Compound, Space group, Theory, Remark, Result
Al₆As₅P, P-4m2, r2SCAN+rVV10, -, calculated E_g^dir 1.728 eV
Sc₃GaInN₅ (scandium gallium indium nitride), Imm2, SevenNet-0 (machine-learned potential), doubtful: the cell is unstable against strain in DFT, B_0 196 GPa
intermetallic HfAuCuIn, F-43m, mBEEF, -, V/N 17.3 Å³/atom
intermetallic SrPtCuZn, R3m, r²SCAN, -, lowest zone-center optical phonon frequency (negative if imaginary) 68.59 cm-1